First-principles data

We ran ωB97M-V//PBE0-D3(BJ) on the gas-phase reaction SiMe3(NCO) → SiMe3 + NCO (remark: not checked against measurements) and found that its DH_298 (bond dissociation enthalpy) is 525.6 kJ/mol, its reaction Gibbs free energy at 298 K and 1 bar is 478 kJ/mol, its reaction Gibbs free energy at 500 K and 1 bar is 444 kJ/mol and its reaction Gibbs free energy at 700 K and 1 bar is 410 kJ/mol.

We ran PBE0-D3(BJ) on the gas-phase reaction PbH3 → PbH2 + H and found that its DH_298 (bond dissociation enthalpy) is 134.9 kJ/mol and its reaction entropy ΔSr (298 K, 1 bar) is 104 J/(mol K).

When the gas-phase reaction GeMe3(CH2tBu) → GeMe3 + CH2tBu is calculated with CCSD(T)//PBE0-D3(BJ), the DH_298 (bond dissociation enthalpy) is 328.6 kJ/mol.

When the gas-phase reaction Ge(dmap)2 → Ge(dmap) + dmap (dmap: 1-dimethylamino-2-propoxo) is calculated with ωB97M(2)//PBE0-D3(BJ) (remark: not checked against measurements), the DH_298 (bond dissociation enthalpy) is 411.3 kJ/mol.

We ran CCSD(T)//PBE0-D3(BJ) on the gas-phase reaction ZrCl2 → ZrCl + Cl (remark: not checked against measurements; a ground state's spin is unsure; spin-orbit coupling is treated only roughly) and found that its DH_298 (bond dissociation enthalpy) is 526.1 kJ/mol.

When the gas-phase reaction NH2Cl → NH2 + Cl is calculated with CCSD(T)//PBE0-D3(BJ) (remark: not checked against measurements), the DH_298 (bond dissociation enthalpy) is 246.8 kJ/mol.

When the gas-phase reaction Sn(EtCp)2 → Sn(EtCp) + EtCp is calculated with ωB97M-V//PBE0-D3(BJ) (remark: not checked against measurements), the DH_298 (bond dissociation enthalpy) is 261.1 kJ/mol, the reaction Gibbs free energy at 298 K and 1 bar is 200 kJ/mol, the reaction Gibbs free energy at 500 K and 1 bar is 156 kJ/mol and the reaction Gibbs free energy at 700 K and 1 bar is 113 kJ/mol.

We ran ωB97M-V//PBE0-D3(BJ) on the gas-phase reaction GaHF2 → GaHF + F (remark: not checked against measurements) and found that its DH_298 (bond dissociation enthalpy) is 527.7 kJ/mol, its reaction Gibbs free energy at 298 K and 1 bar is 486 kJ/mol, its reaction Gibbs free energy at 500 K and 1 bar is 457 kJ/mol and its reaction Gibbs free energy at 700 K and 1 bar is 429 kJ/mol.

When the gas-phase reaction Al(iBu)Cl2 → AlCl2 + iBu is calculated with r2SCAN-D4//PBE0-D3(BJ) (remark: not checked against measurements), the DH_298 (bond dissociation enthalpy) is 304.9 kJ/mol.

When the gas-phase reaction V(nPr)Cl3 → VCl3 + nPr is calculated with r2SCAN-D4//PBE0-D3(BJ), the DH_298 (bond dissociation enthalpy) is 181.6 kJ/mol.

When the gas-phase reaction Sc(guan)3 → Sc(guan)2 + guan (guan: N,N'-diisopropyl-2-dimethylamidoguanidinato) is calculated with ωB97M(2)//PBE0-D3(BJ) (remark: not checked against measurements; the functionals disagree widely), the DH_298 (bond dissociation enthalpy) is 482.1 kJ/mol.

When the gas-phase reaction Mo(NtBu)2(OiPr)2 → Mo(NtBu)2(OiPr) + OiPr is calculated with r2SCAN-D4//PBE0-D3(BJ) (remark: not checked against measurements), the DH_298 (bond dissociation enthalpy) is 383.7 kJ/mol.

When the gas-phase reaction HfF3Cl → HfF2Cl + F is calculated with ωB97M(2)//PBE0-D3(BJ) (remark: not checked against measurements), the DH_298 (bond dissociation enthalpy) is 659.2 kJ/mol.

We ran PBE0-D3(BJ) on the gas-phase reaction ZnMe2(NMe3) → ZnMe2 + NMe3 (remark: not checked against measurements) and found that its DH_298 (bond dissociation enthalpy) is 36.1 kJ/mol and its reaction entropy ΔSr (298 K, 1 bar) is 140 J/(mol K).

We ran ωB97M-V//PBE0-D3(BJ) on the gas-phase reaction InF2 → InF + F (remark: not checked against measurements) and found that its DH_298 (bond dissociation enthalpy) is 251.9 kJ/mol, its reaction Gibbs free energy at 298 K and 1 bar is 221 kJ/mol, its reaction Gibbs free energy at 500 K and 1 bar is 199 kJ/mol and its reaction Gibbs free energy at 700 K and 1 bar is 177 kJ/mol.

When the gas-phase reaction Li(mmp) → Li + mmp (mmp: 1-methoxy-2-methyl-2-propoxo) is calculated with ωB97M(2)//PBE0-D3(BJ) (remark: not checked against measurements), the DH_298 (bond dissociation enthalpy) is 415.3 kJ/mol.

We ran ωB97M-V//PBE0-D3(BJ) on the gas-phase reaction In(OEt)3 → In(OEt)2 + OEt (remark: not checked against measurements) and found that its DH_298 (bond dissociation enthalpy) is 286.6 kJ/mol, its reaction Gibbs free energy at 298 K and 1 bar is 229 kJ/mol, its reaction Gibbs free energy at 500 K and 1 bar is 188 kJ/mol and its reaction Gibbs free energy at 700 K and 1 bar is 147 kJ/mol.

When the gas-phase reaction Rh(Me-amd)(cod) → Rh(Me-amd) + cod (Me-amd: N,N'-dimethylacetamidinato, cod: 1,5-cyclooctadiene) is calculated with CCSD(T)//PBE0-D3(BJ) (remark: not checked against measurements; a ground state's spin is unsure), the DH_298 (bond dissociation enthalpy) is 395.4 kJ/mol.

When the gas-phase reaction Sc(Me-amd)3 → Sc(Me-amd)2 + Me-amd (Me-amd: N,N'-dimethylacetamidinato) is calculated with ωB97M-V//PBE0-D3(BJ) (remark: not checked against measurements), the DH_298 (bond dissociation enthalpy) is 453.5 kJ/mol, the reaction Gibbs free energy at 298 K and 1 bar is 393 kJ/mol, the reaction Gibbs free energy at 500 K and 1 bar is 349 kJ/mol and the reaction Gibbs free energy at 700 K and 1 bar is 306 kJ/mol.

We ran CCSD(T)//PBE0-D3(BJ) on the gas-phase reaction Bi(CF3)3 → Bi(CF3)2 + CF3 (remark: not checked against measurements) and found that its DH_298 (bond dissociation enthalpy) is 196.9 kJ/mol.

We ran ωB97M(2)//PBE0-D3(BJ) on the gas-phase reaction Cu(hfac)2(OMe2) → Cu(hfac)2 + Me2O (hfac: hexafluoroacetylacetonato) (remark: this method missed its lab check) and found that its DH_298 (bond dissociation enthalpy) is 55.0 kJ/mol.

We ran PBE0-D3(BJ) on the gas-phase reaction GeCl3(OtBu) → GeCl3 + OtBu (remark: not checked against measurements) and found that its DH_298 (bond dissociation enthalpy) is 339.2 kJ/mol and its reaction entropy ΔSr (298 K, 1 bar) is 189 J/(mol K).

We ran r2SCAN-D4//PBE0-D3(BJ) on the gas-phase reaction TiCl3(OH) → TiCl3 + OH (remark: not checked against measurements) and found that its DH_298 (bond dissociation enthalpy) is 444.2 kJ/mol.

When the gas-phase reaction NbOBr3 → NbOBr2 + Br is calculated with PBE0-D3(BJ) (remark: not checked against measurements), the DH_298 (bond dissociation enthalpy) is 369.2 kJ/mol and the reaction entropy ΔSr (298 K, 1 bar) is 151 J/(mol K).

We ran CCSD(T)//PBE0-D3(BJ) on the gas-phase reaction ZnEt2(NHMe2) → ZnEt2 + HNMe2 (remark: not checked against measurements) and found that its DH_298 (bond dissociation enthalpy) is 49.5 kJ/mol.

When the gas-phase reaction MoOF4 → MoF4 + O is calculated with PBE0-D3(BJ) (remark: not checked against measurements), the DH_298 (bond dissociation enthalpy) is 552.5 kJ/mol and the reaction entropy ΔSr (298 K, 1 bar) is 169 J/(mol K).

We ran r2SCAN-D4//PBE0-D3(BJ) on the gas-phase reaction Pb(NEt2)2 → Pb(NEt2) + NEt2 (remark: not checked against measurements) and found that its DH_298 (bond dissociation enthalpy) is 164.8 kJ/mol.

We ran ωB97M-V//PBE0-D3(BJ) on the gas-phase reaction SeMe(OSiMe3) → SeMe + OSiMe3 (remark: not checked against measurements) and found that its DH_298 (bond dissociation enthalpy) is 269.8 kJ/mol, its reaction Gibbs free energy at 298 K and 1 bar is 220 kJ/mol, its reaction Gibbs free energy at 500 K and 1 bar is 184 kJ/mol and its reaction Gibbs free energy at 700 K and 1 bar is 149 kJ/mol.

We ran ωB97M-V//PBE0-D3(BJ) on the gas-phase reaction Zr(SiH3)Cl3 → Zr(SiH3)Cl2 + Cl (remark: not checked against measurements) and found that its DH_298 (bond dissociation enthalpy) is 496.9 kJ/mol, its reaction Gibbs free energy at 298 K and 1 bar is 451 kJ/mol, its reaction Gibbs free energy at 500 K and 1 bar is 420 kJ/mol and its reaction Gibbs free energy at 700 K and 1 bar is 389 kJ/mol.

We ran ωB97M-V//PBE0-D3(BJ) on the gas-phase reaction B(iBu)3 → B(iBu)2 + iBu (remark: not checked against measurements) and found that its DH_298 (bond dissociation enthalpy) is 424.7 kJ/mol, its reaction Gibbs free energy at 298 K and 1 bar is 359 kJ/mol, its reaction Gibbs free energy at 500 K and 1 bar is 312 kJ/mol and its reaction Gibbs free energy at 700 K and 1 bar is 265 kJ/mol.

We ran r2SCAN-D4//PBE0-D3(BJ) on the gas-phase reaction MoO2(NMe2)2 → MoO2(NMe2) + NMe2 (remark: not checked against measurements) and found that its DH_298 (bond dissociation enthalpy) is 319.2 kJ/mol.

When the gas-phase reaction ZnCl(NEtMe) → Zn(NEtMe) + Cl is calculated with ωB97M(2)//PBE0-D3(BJ), the DH_298 (bond dissociation enthalpy) is 450.4 kJ/mol.